First-principles data

Compound & Case & Theory & Remark & Result \\
\hline
transition state of the gas-phase silylation NiCp2 + SiH4 → Ni(SiH3)Cp + CpH & triplet path & ωB97X-D3(BJ) & - & distance between the Ni and C atoms of the bond being broken 2.17 Å; Mayer bond order of the breaking Ni–C bond 0.92; distance between the H and Si atoms of the bond being broken 2.01 Å; Mayer bond order of the breaking H–Si bond 0.29; Ni-Si distance (forming bond) 2.39 Å; Mayer bond order between the bond-forming Ni and Si atoms 0.64 \\
hafnium dioxide (HfO₂) & Hf PKA, monoclinic baddeleyite structure, axes a < b < c, β = 99°, bonded to 7 O, 192-atom cell at 0 K, kicked about 3° off [100], 33° from pointing at a bonded neighbour, on a line that passes 1.1 Å from the O atom 1.7 Å ahead, one trajectory after a recoil of 14.3 eV & r2SCAN molecular dynamics & may be off, as a trajectory didn't conserve energy well & distance between the recoiling atom and its original site 8.04 fs into the recoil 0.31 Å; distance between the recoiling atom and its original site 14.18 fs into the recoil 0.53 Å; distance between the recoiling atom and its original site 21.07 fs into the recoil 0.75 Å; distance between the recoiling atom and its original site 28.29 fs into the recoil 0.95 Å; distance between the recoiling atom and its original site 43.29 fs into the recoil 1.26 Å; distance between the recoiling atom and its original site 62.04 fs into the recoil 1.53 Å \\